vdW-DF-C09 run on hexagonal close-packed nickel (0001) surface, 8.0 Å film (remark: doubtful: it includes the strain energy of another functional's geometry) finished: surface energy γ = 2.75 J/m² [experiment: Ni (Fm-3m): mean surface energy = 1.82 J/m²]
r²SCAN run on Nb2CN [R-3m], (11-20) surface, 7.9 Å film finished: surface energy γ = 2.85 J/m²
PBE+D3(BJ) run on AlB2P2As (11-20) surface [P3m1, No. 156], 5.2 Å film (remark: doubtful: it includes the strain energy of another functional's geometry) finished: surface energy γ = 1.36 J/m²
DFT-LDA run on Ga5P2As3 (100) surface [Imm2, No. 44], 7.9 Å film (remark: doubtful: it includes the strain energy of another functional's geometry) finished: surface energy γ = 0.87 J/m²
GGA-PBEsol run on AgHf2 (001) surface [I4/mmm, No. 139], 17.7 Å film finished: surface energy γ = 2.97 J/m²
MACE-MPA-0 (machine-learned potential) run on IrSnO4 (110) surface [I41md, No. 109], 9.3 Å film finished: surface energy γ = 1.24 J/m²
r²SCAN run on NiPdCo2 (110) surface [Pmmm, No. 47], 8.3 Å film (remark: doubtful: it includes the strain energy of another functional's geometry) finished: surface energy γ = 1.81 J/m²
GGA-PBE run on YTaO4 (yttrium tantalate) [P21/c, No. 14], (001) slab, 3.8 Å film finished: surface energy γ = 0.78 J/m²
GGA-PBEsol run on CdSe2O5 (001) surface [C2/c, No. 15], 7.8 Å film finished: surface energy γ = 0.22 J/m²
DFT-LDA run on Si2CGe (11-20) surface [P3m1, No. 156], 7.1 Å film (remark: doubtful: it includes the strain energy of another functional's geometry) finished: surface energy γ = 0.97 J/m²
PET-MAD-S 1.6 (machine-learned potential) run on Ta2Zr (100) surface [I4/mmm, No. 139], 6.7 Å film finished: surface energy γ = 2.27 J/m²
PET-OMat-S (machine-learned potential) run on Pb5S4Se (010) surface [C2/m, No. 12], 6.4 Å film finished: surface energy γ = 0.51 J/m²
GGA-PBE run on TaVC2 (110) surface [P4/mmm, No. 123], 4.4 Å film finished: surface energy γ = 1.52 J/m²
MS2 run on B2 CoGa [Pm-3m], (110) surface, 8.1 Å film (remark: doubtful: it includes the strain energy of another functional's geometry) finished: surface energy γ = 1.88 J/m²
MS2 run on BiAu3 (100) surface [Pmmn, No. 59], 11.6 Å film (remark: doubtful: it includes the strain energy of another functional's geometry) finished: surface energy γ = 0.91 J/m²
GGA-PBE run on Fe2SeTe (11-20) surface [P-6m2, No. 187], 8.0 Å film finished: surface energy γ = 0.42 J/m²